Computed values

compound; space group; system; functional; result
RbBrF6; R-3m; -; r2SCAN meta-GGA; minimum optical phonon frequency ω_min at the Γ point (imaginary modes negative) -39.49 cm^-1
BeZn4S3Se2; R3m; -; r2SCAN meta-GGA; "minimum optical phonon frequency ω_min at the Γ point (imaginary modes negative) 44.53 cm^-1; orientationally averaged electronic relative permittivity ε_r,∞ 5.684; directionally averaged long-wavelength refractive index 2.384; double refraction (n_e − n_o) 0.015"
CdSnTeO6; P312; on the lattice of CdGeTeO6; BEEF-vdW; minimum optical phonon frequency ω_min at the Γ point (imaginary modes negative) 99.74 cm^-1
Ti2Rh4Ni2B; I4/mmm; -; SevenNet-l3i5 (machine-learned potential); minimum optical phonon frequency ω_min at the Γ point (imaginary modes negative) -30.36 cm^-1
GaAl2P3; Imm2; +2% uniaxial strain along [100], other dimensions held; DFT (PBEsol); "minimum optical phonon frequency ω_min at the Γ point (imaginary modes negative) 112.1 cm^-1; orientationally averaged electronic relative permittivity ε_r,∞ 9.118; directionally averaged long-wavelength refractive index 3.020"
In5NP3As; Imm2; -3% uniaxial strain along [100]; GFN1-xTB (tight binding); minimum optical phonon frequency ω_min at the Γ point (imaginary modes negative) 20.92 cm^-1
K3AuSeS; R3c; -; r2SCAN meta-GGA; "minimum optical phonon frequency ω_min at the Γ point (imaginary modes negative) 50.03 cm^-1; orientationally averaged electronic relative permittivity ε_r,∞ 3.432; directionally averaged long-wavelength refractive index 1.853; double refraction (n_e − n_o) 0.342"
SrIrCuZn; R3m; -; r2SCAN meta-GGA; minimum optical phonon frequency ω_min at the Γ point (imaginary modes negative) 62.59 cm^-1
Sc4ZrCu; P4/mmm; -; DFT (PBEsol); "minimum optical phonon frequency ω_min at the Γ point (imaginary modes negative) 67.05 cm^-1; ab-plane electron-phonon resistivity at 300 K 64.60 uOhm cm; phonon-limited resistivity along the c axis at 300 K 144.6 uOhm cm; dimensionless electron–phonon coupling λ_el-ph 0.641; electronic mean free path ℓ at 300 K 2.170 nm"
ZnHg4SSeTe3; Cm; -; DFT (PBEsol); minimum optical phonon frequency ω_min at the Γ point (imaginary modes negative) 19.81 cm^-1
SrMgSb; I4/mmm; at 4 GPa; SOGGA; minimum optical phonon frequency ω_min at the Γ point (imaginary modes negative) 69.44 cm^-1
Ga3AlBP5; R3m; -1.5% uniaxial strain along [11-20]; DFT (PBEsol); minimum optical phonon frequency ω_min at the Γ point (imaginary modes negative) 59.25 cm^-1
Pd6Au2Mg3Cd; I4mm; on the lattice of Pd6Au2Zn3Cd; r2SCAN meta-GGA; minimum optical phonon frequency ω_min at the Γ point (imaginary modes negative) 80.49 cm^-1
MgTeO4; I-4; -; SevenNet-0 (machine-learned potential); minimum optical phonon frequency ω_min at the Γ point (imaginary modes negative) 91.69 cm^-1
Zr2InMg; P4/mmm; -; HSE06 hybrid DFT; minimum optical phonon frequency ω_min at the Γ point (imaginary modes negative) 110.5 cm^-1
ordered MgSe0.5Te0.5; R3m; -; r2SCAN meta-GGA; "minimum optical phonon frequency ω_min at the Γ point (imaginary modes negative) 50.03 cm^-1; Tr(κ_L)/3 at 300 K 13.45 W/m-K; phonon thermal conductivity κ_ph in the plane normal to c at 300 K 14.52 W/m-K; c-axis component of the lattice thermal conductivity tensor at 300 K 11.32 W/m-K; average κ_L at 300 K (isotopically pure) 14.29 W/m-K"